First-principles data

PET-OMat-S (machine-learned potential) run on Al4Co3Pt (#229) finished: volume = 12.5 Å³ per atom
hybrid DFT (HSE06) run on As4Ga6PSb (#25), point defect V_{Ga}⁰ (site 4 of 6), 24 atoms per supercell, pure elements as reference (remark: doubtful: it includes the strain energy of another functional's geometry) finished: formation energy = 4.01 eV
PET-OMAD-S (machine-learned potential) run on GeRuTa (#187) (remark: without LO-TO splitting) finished: highest zone-center phonon = 270 cm⁻¹
hybrid DFT (HSE06) run on InGa3Al2N6 (P31m), P substituting for N (next to 1 Al and 3 Ga), 1 in 18 finished: calculated widest gap near the Fermi level = 2.756 eV, calculated gap between filled and empty levels = 2.756 eV
hybrid DFT (HSE06) run on (110)-oriented AlCo2Mo surface (#225), 10.3 Å thick film finished: density of states within about 0.2 eV of the Fermi level = 0.389 states/eV per atom, spin polarisation near the Fermi level = 27.20 %, largest spin moment on one atom = 1.693 μB
DFT (PBEsol) run on Cl6K2S (#12) finished: shear modulus (Hill average) = 8.85 GPa, Young's modulus (Hill average) = 22.46 GPa, Poisson's ratio (Hill average) = 0.269, longitudinal speed of sound in a polycrystal = 3.423 km/s, transverse speed of sound in a polycrystal = 1.923 km/s
DFT (PBEsol) run on AgCa2 (#62), point defect Ca_{Ag}⁰, 24-atom simulation cell finished: density of states within about 0.4 eV of the Fermi level = 0.892 states/eV per atom
MS-PBEl run on (010)-oriented AlCu surface (#11), 11.9 Å thick film (remark: doubtful: it includes the strain energy of another functional's geometry) finished: surface energy = 1.42 J/m²
PET-MAD-S 1.6 (machine-learned potential) run on TiTaNb2N4 (P4mm), neutral N vacancy (next to 1 Nb, 1 Ta and 4 Ti), 32-atom cell, from the pure elements finished: formation energy = 2.16 eV
BEEF-vdW run on (111)-oriented Br6Fr2W surface (#225), 6.2 Å thick film finished: work function = 4.21 eV
DFT (r2SCAN) run on MoS4Ta (#160), point defect Bi_{Ta}, on 1 of 4 sublattice sites (remark: doubtful: it includes the strain energy of another functional's geometry) finished: substitution energy = 5.55 eV
hybrid DFT (HSE06) run on CaCuRuSi2, slab model of the (100) surface, approx. thickness 8 Å, Mg instead of the outermost Ca finished: density of states within about 0.2 eV of the Fermi level = 0.490 states/eV per atom